DFT results

Compound & System & Method & Remark & Activation barrier from the adsorbed reactant [eV] \\
\hline
NH2 dissociation to NH + H on Ru(0001) with 5.9 preadsorbed NH per nm² & lateral cell area: 1.02 nm² & RPBE//rev-vdW-DF2 & the layer rearranges into a lower form than its reference; counts from the reactant's rearranged layer & 1.03 \\